Calculated properties

Q: What does LAK ΔSCF on r2SCAN geometries give for a Ga atom (neighbours O at 1.86, 1.94, 2.02 and 2.07 Å; H at 1.61 Å; nearest metal Ga at 2.76 Å; 1.61 Å from the defect) at interstitial H (charge -1; as H on metal; nearest metals Ga at 1.6 Å, Zn at 1.7 Å, Ga at 3.1 Å, Ga at 3.1 Å and Ga at 3.1 Å) in a-InGaZnO4 (low density, 5.53 g/cc) (remark: not checked against measurements; a learned potential made the glass; usually not the lowest form at this charge; without the cell's charged background, about 0.2 eV higher per unit of positive charge)?
A: The Ga 2p XPS binding energy shift vs. the mean over Ga atoms in the defect-free film is -0.12 eV.